Q: What does ωB97X-D3(BJ) give for gaseous RuI(CO)3⁺ (singlet, cation of: tricarbonyliodoruthenium)?
A: The Ru-I distance is 2.482 Å, the shortest Ru-C distance (center to ligand) is 1.866 Å, the longest Ru-C distance (center to ligand) is 1.981 Å, the smallest C-Ru-C angle is 90 degrees, the largest C-Ru-C angle is 92 degrees and the smallest C-Ru-I angle is 101 degrees.

Task: estimate the DFT-r2SCAN result for an In atom (bonded to 5 O; to 6 O without the defect; 2.45 Å from the defect) at an O vacancy (charge 0; the missing O was bonded to 1 In, 1 Ga and 2 Zn; nearest metals Zn at 1.8 Å, Ga at 2.1 Å, In at 2.5 Å, Zn at 2.6 Å and Zn at 2.9 Å) in amorphous In-Ga-Zn oxide (In:Ga:Zn = 1:1:2) (remark: not checked against measurements; a learned potential made the glass; with the core hole its sign may differ).
Answer: initial-state In 1s binding-energy shift (relative to its element's mean in the defect-free film) -0.08 eV and initial-state In 1s binding-energy shift (relative to the same atom without the defect) 0.30 eV

Q: What does DD-PBE0 give for O vacancy in amorphous In–Ga–Zn–O with a cation ratio In:Ga:Zn of 1:3:2 (168-atom cell, configuration 8) (remark: a learned potential made the glass; not checked against measurements)?
A: The transition level below conduction band (+2/0, between each charge's most stable site) is 0.39 eV.

Q: What does transition-state theory on rev-vdW-DF2//r²SCAN+rVV10 give for the reaction HfCp(NMe2)3 → C11H22HfN3* + H* (by C-H scission; HfCp(NMe2)3 = (cyclopentadienyl)tris(dimethylamido)hafnium) at a full inhibitor layer of pivalic acid (bound by tBuCOOH → C5H9O2* + ½ H2; 3.4 per nm²), less one molecule per cell, on clean (111) surface of copper (1.48 nm² surface unit cell, gas-phase pressure of 10 Pa) (remark: not checked against measurements; an unconfirmed saddle; the inhibitors move aside, over an unknown barrier; with estimated vibrations)?
A: The Arrhenius activation energy of the reaction from the adsorbed state (250 °C) is 1.49 eV, the log10 of the rate constant of the reaction from the adsorbed state in s⁻¹ (250 °C) is -1.6, the log10 of the reverse rate constant in s⁻¹ (250 °C) is 5.8 and the log10 of the reaction probability per collision (250 °C) is -12.9.